| Formula | Space group | Method | Relative total energy (I4/mcm phase taken as zero) [meV per atom] |
|---|---|---|---|
| cubic strontium hafnate | No. 221 | PET-OMat-S (machine-learned potential) | 27.94 |